HSE06 on r2SCAN+rVV10 geometries run on Pca2₁ HfO2 with 6.25% Si on the cation sites, -2% biaxially strained (001) film, disorder represented by a single Hf30Si2O64 SQS, concerted polarization flip via Pbcm as the oxygens pass between cations from one side of their plane to the other finished: calculated energy gap (at the transition state) = 5.69 eV
r2SCAN on r2SCAN+rVV10 geometries run on amorphous SiO2 (low density), one Cl2 molecule (remark: not checked against measurements; the glass is a bond-switching model) finished: dissolution energy at the most favourable site (referenced to the free gas, negative for binding, 5-cell median) = -0.20 eV
r2SCAN + T-matrix and Boltzmann transport run on ZnInGaO4 (R3m), As on Ga's site, ordered model, neutral, 1e20 defects/cm³ (remark: this method missed its lab check; the real, disordered material conducts heat much less well; rough, as an atom is too loosely held to be harmonic) finished: average phonon-defect scattering rate at 0.5 THz due to the mass difference only = 3.2e-05 ns⁻¹, average phonon-defect scattering rate at 1 THz due to the mass difference only = 0.00050 ns⁻¹, average phonon-defect scattering rate at 1.5 THz due to the mass difference only = 0.0027 ns⁻¹, average phonon-defect scattering rate at 2 THz due to the mass difference only = 0.0084 ns⁻¹, average phonon-defect scattering rate at 3 THz due to the mass difference only = 0.017 ns⁻¹, average phonon-defect scattering rate at 4 THz due to the mass difference only = 0.13 ns⁻¹
transition-state theory on HSE06-D3(BJ)//r2SCAN+rVV10 run on non-crystalline Si3N4 with 4.3 surface NH2 and 4.3 surface NH per square nanometer, reaction N-H* + MoCl5 → N-MoCl4* + HCl at a full inhibitor layer of dichlorodimethylsilane (bound by SiMe2Cl2 + H* → SiC2H6Cl* + HCl; 2.6 per nm²), less one molecule per cell,, supercell area 1.16 nm², p_gas = 10 Pa (remark: not checked against measurements; its edge-sharing tetrahedra may be unusually reactive; one patch of a glass that a learned potential made; the slab has a lower form; with estimated vibrations) finished: log10(r_net / s⁻¹) per site at 250 °C, competing reactions neglected = 0.8, log10(r_net / s⁻¹) per site at 400 °C, competing reactions neglected = 0.1, log10(r_net / s⁻¹) per site at 550 °C, competing reactions neglected = -0.2
r2SCAN+rVV10 run on HCl precursor or reactant on a fluorinated α-Al2O3(0001) surface with 15.3 bridging fluorine atoms per nm², non-dissociative adsorption, θ = 0.73 nm⁻² finished: shortest nonbonded H···F distance between adsorbate H and surface F = 2.42 Å, largest-magnitude change in Cl-H bond length on adsorption (signed) = 0.002 Å
rev-vdW-DF2 run on Al-terminated Al3Ti(110) with one Ti atom 1.3 Å below the surface replaced by Cl, Cl displaced from the lattice site after relaxation (remark: metastable, as the impurity lies lower away from the site) finished: vertical offset of Cl above the highest atoms of the clean substrate = 0.67 Å, Cl off-centering distance = 2.37 Å, minimum Cl–Al interatomic distance = 2.35 Å, Bader charge on Cl = -0.92 e, Δr_max (host atoms) = 0.61 Å
PBE0-D3(BJ)//ωB97X-D3(BJ) run on gas-phase dissociative ionization e⁻ + Nb(vinyl)F4 → NbF4 + C2H3⁺ + 2 e⁻ (remark: not checked against measurements) finished: thermochemical threshold E_th(0 K) = 11.35 eV
transition-state theory on PBE0-D3(BJ) on r2SCAN+rVV10 geometries run on a-AlN, one H2 molecule (remark: not checked against measurements; a learned potential made the glass; for the intact gas, which may also react with the glass; may be too low, as a cell with no path isn't counted; uncertain by an order of magnitude or more; a real film may be far more permeable) finished: log10 P (P in mol m⁻¹ s⁻¹ Pa⁻¹, dilute gas, 25 °C, median of 4 cells) = -83.7, log10 P (P in mol m⁻¹ s⁻¹ Pa⁻¹, dilute gas, 200 °C, median of 4 cells) = -57.8, log10 P (P in mol m⁻¹ s⁻¹ Pa⁻¹, dilute gas, 400 °C, median of 4 cells) = -44.8
r²SCAN run on MgO (Fm-3m), Na on Mg's site next to a vacancy of Mg, in its lowest form at each charge (remark: not checked against measurements) finished: relaxation volume ΔV_rel of the +1 charge state, Fermi energy at the valence band edge = 6.1 Å³, relaxation volume for q = +1, E_F at the CBM = 15.9 Å³
r2SCAN+rVV10 run on monoclinic (P21/c) ZrO2 with Ce on 6.25% of the cation sites, with the dopants filling adjacent cation planes in turn, normal to the polar phase's c axis, stress-free, Zr30Ce2O64 cell finished: shortest axis of the pseudocubic unit cell = 5.152 Å, intermediate-length cell edge in the pseudocubic setting = 5.256 Å, maximum pseudocubic lattice parameter = 5.310 Å
ωB97M-V//ωB97X-D3(BJ) run on the gas-phase dissociation Si(SiH3)Cl2⁻ → Si(SiH3)Cl⁻ + Cl (remark: not checked against measurements) finished: reaction energy for dissociation at 0 K = 4.46 eV
r2SCAN-D4//PBE0-D3(BJ) run on gas-phase reaction AlMe2(StBu) → AlMe2 + StBu (remark: not checked against measurements) finished: bond dissociation enthalpy, ΔH_298 = 371.3 kJ/mol
PBEsol run on (31-41) twin in hcp Os (remark: the same calculation in r2SCAN missed its lab check) finished: grain boundary energy = 2.624 J m-2
r2SCAN + one-dimensional multiphonon theory with HSE06 coupling run on alpha-GaN, Re on the Ga site (Re_Ga), net magnetization 1 μB (q = +3), 2 μB (q = +2) (remark: other routes probably dominate; the repulsion is overstated; such values missed their lab check badly, and real capture can be far faster) finished: direct multiphonon hole capture cross-section at 300 K, charge state +2 = 2.6e-24 cm²
harmonic transition-state theory on rev-vdW-DF2 run on reaction Al(acac)(CH3)2* → Al(CH3)2* + acac* on Ru(0001), acac: acetylacetonate (remark: this method missed its lab check on barriers; a pose with a barely broken bond is lower; only an estimate, as no saddle converged; further bonds break past the saddle) finished: log10 of the rate constant of the forward reaction in s⁻¹ at 200 °C = 3.5, log10 of the rate constant of the forward reaction in s⁻¹ at 300 °C = 5.5, log10 of the rate constant of the forward reaction in s⁻¹ at 400 °C = 6.9
RPBE on rescaled rev-vdW-DF2 geometries run on Ag substituting for one Pd atom at a depth of 3.9 Å in Pd(100) (remark: the same calculation in rev-vdW-DF2 missed its lab check on pure metals) finished: E_f(Ag_Pd) with respect to solid Ag and Pd = -0.02 eV
r2SCAN+rVV10 run on clean 2×1-reconstructed Si(001) surface, band of the Ge-H stretch of GeH bonded to Ge and two Si (one mode per cell) at the reacting site after the step SiH2Cl2(g) → SiHCl2* + H* (at the two atoms of one dimer (bare Ge and bare Ge)), cell area 2.4 nm² (remark: not checked against measurements; this method's intensities are noisy on Si and Ge, and weak ones by twofold or more; the product may have lower forms) finished: infrared band strength per cell for out-of-plane polarisation = 16 km/mol
rev-vdW-DF2 run on reaction CuO(dmap)* → Cu(dmap)* + O* on Cu(111), dmap: 1-dimethylamino-2-propoxide (remark: the saddle has no imaginary mode on a rigid slab) finished: transition-state Cu–O bond length for the bond being broken = 2.65 Å, q_ads(TS), net Bader charge = -1.17 e, ZPVE correction to the forward barrier height = -0.01 eV
r²SCAN run on threefold-coordinated Si atom with one dangling bond and three O neighbours, near the interface between SiO2 and Si0.75Ge0.25(001) strained to the Si lattice, 3.6 Å into the amorphous SiO2 from interface 2, total charge 0, reaction: Si• + H2 → Si-H + H (remark: one path at one site in one model; the products have a lower arrangement; the same calculation in HSE06 missed its lab check) finished: reverse barrier = 0.07 eV, reaction energy = 0.39 eV
r²SCAN run on amorphous InZnO_x (In/Zn = 2/1), In atom (bonded to 6 O at 2.11 to 2.34 Å), defect-free, melt-quenched sample 1 (remark: such values missed their lab check, which had only other elements; a learned potential made the glass) finished: C_Q(¹¹⁵In) = 192 MHz, EFG tensor asymmetry = 0.27
r2SCAN with HSE06 band edges run on hawleyite (CdS), Ti on the Cd site (Ti_Cd), using elemental reference phases for the atomic chemical potentials (remark: not checked against measurements) finished: defect formation enthalpy with the Fermi energy at midgap = -1.56 eV, energetically most favorable charge state, Fermi level halfway between VBM and CBM = 2 e
r2SCAN on HSE06 geometries run on monoclinic Ga2O3, N-C pair (N_O–C_O), charge 0, spin 1/2, on the O site with 3 Ga at a mean 1.87 Å and the O site with 3 Ga at a mean 1.87 Å, about Cs symmetry, nucleus: O with 3 Ga at 1.84 to 1.96 Å, 3.11 Å from the atom with the most spin, mean of 2 alike (remark: this charge is never the stable one) finished: ¹⁷O NQCC = 6.78 MHz, Voronoi spin population of the atom = 0.033 electrons
harmonic transition-state theory on optB88-vdW//rev-vdW-DF2 run on the reaction Al(CH3)3F* → Al(CH3)3* + F* on Mo(111) (remark: the same calculation in rev-vdW-DF2 missed its lab check on barriers; the saddle is mainly another motion than the bond's breaking) finished: log10 of the rate constant of the forward reaction in s⁻¹ at 200 °C = 9.6, log10 of the rate constant of the forward reaction in s⁻¹ at 300 °C = 10.0, log10 of the rate constant of the forward reaction in s⁻¹ at 400 °C = 10.4, log10 of the reverse rate constant in s⁻¹ at 300 °C, per site at unit coverages = 2.2
r2SCAN+rVV10 run on molybdenite (MoS2) (P6_3/mmc), Pd on the Mo site (Pd_Mo) (remark: the spin is unsure; a lower state may be missing) finished: number of unpaired spins in charge state -1 = 1, m_loc(Pd), q = -1, PAW-sphere projection = 0.06 Bohr magnetons
transition-state theory with Eckart tunneling on PBE0-D3(BJ)//ωB97X-D3(BJ) run on gas-phase ligand exchange MoH2Cp2 + AlCl3 → MoHCp2Cl + AlHCl2 (remark: not checked against measurements; the pair may be trapped as a complex) finished: log10 rate constant (cm3 molecule-1 s-1, 100 °C, high-P limit) = -20.9, log10 rate constant (cm3 molecule-1 s-1, 200 °C, high-P limit) = -18.5, log10 rate constant (cm3 molecule-1 s-1, 300 °C, high-P limit) = -17.4, log10 rate constant (cm3 molecule-1 s-1, 400 °C, high-P limit) = -17.0
harmonic transition-state theory on rev-vdW-DF2 run on WO2F2* → WOF2* + O* on W(110) (remark: this method missed its lab check on barriers) finished: log10 of the rate constant of the forward reaction in s⁻¹ at 200 °C = 9.8, log10 of the rate constant of the forward reaction in s⁻¹ at 300 °C = 10.3, log10 of the rate constant of the forward reaction in s⁻¹ at 400 °C = 10.6, log10 of the reverse rate constant in s⁻¹ at 300 °C, per site at unit coverages = 5.6, log10 of the reactive sticking coefficient at 300 °C = 0.0
ωB97M-V//r2SCAN+rVV10 run on amorphous HfO2 with 6.7 OH/nm², reaction [C2H3O2]* + Hf(OtBu)4 → OtBu* + [C2H3O2]Hf(OtBu)3* (Hf(OtBu)4 = tetrakis(tert-butoxo)hafnium) at a full inhibitor layer of acetic acid (bound by AcOH + OH* → C2H3O2* + H2O; 6.7 per nm²), less one molecule per cell,, 1.19 nm² supercell (remark: not checked against measurements; crowded by its periodic images; from a constrained structure, not a true saddle; one patch of a glass that a learned potential made; other bonds change too) finished: E_TS − E_IS, with the adsorbed state as initial state (IS) = 1.62 eV
rev-vdW-DF2 run on C2H6 adsorbed on bare cubic TaN(100), distorted, coverage 0.65 per nm², intact (remark: the same calculation in r2SCAN+rVV10 missed its lab check; the thin slab distorts; the surface is metastable, as it has a lower form) finished: E_ad (negative values indicate attraction to the surface) = -0.25 eV
ωB97M-V/SMD//B3LYP-D4 run on the second transition state in the aqueous cleavage of the Si-F bond of Si(OSiH3)(OH)2-F (a cluster model of fluorinated SiO2) by water, 3 further explicit waters, in pure water, associative path; at this point: H transfer finished: Wiberg bond index (WBI) for the Si-F bond to the departing group = 0.50, IAO atomic charge at the Si centre = 1.92 e, IAO atomic charge on the departing F atom = -0.65 e
HSE06 run on 4H-SiC (P63mc), interstitial Fe, 4H polytype, charge 0, spin 1, about C3v symmetry, nucleus: Fe with 4 C at 1.83 to 2.05 Å and 6 Si at 2.21 to 2.33 Å, part of the defect and with the most spin (remark: transition-metal guests' couplings missed their lab check; the orbital term is left out, and may be large) finished: isotropic ⁵⁷Fe hyperfine coupling constant A_iso = -13.1 MHz, anisotropic ⁵⁷Fe hyperfine coupling constant b (A∥ = a + 2b) = 3.69 MHz
optB88-vdW//rev-vdW-DF2 run on the reaction SiH3Cl* → SiH2Cl* + H* on Si-terminated NiSi2(111) (remark: not checked against measurements) finished: reaction energy with each species adsorbed separately = -0.73 eV
B2GP-PLYP-D3(BJ)//ωB97X-D3(BJ) run on gas-phase dissociative electron attachment e⁻ + AlMe2(StBu) → AlMe(StBu) + CH3⁻ (remark: not checked against measurements) finished: thermochemical threshold E_th(0 K) = 3.44 eV